DFT results

formula	system	method	remark	Hf 4f7/2 XPS binding energy referred to the vacuum level of the surface before adsorption and calibrated to a single measured peak [eV]
hydroxylated monoclinic HfO2(-111), with 2.3 terminal OH and 2.3 bridging OH per nm²	surface Hf atom (bonded to 6 O, and to Cl of the adsorbate; 1.8 Å below the adsorbate-free surface's top heavy atom; one of 3 alike) beside reacted HfCl4 (split into Cl3Hf (on Hf and O) and Cl (on Hf)), coverage 0.76 per nm²	HSE06 ΔSCF on r2SCAN+rVV10 geometries	its lab check passed, but had no case like this; its calibration, in a metal, may not carry over; other products may be lower; less sure for a transition metal in a compound	21.41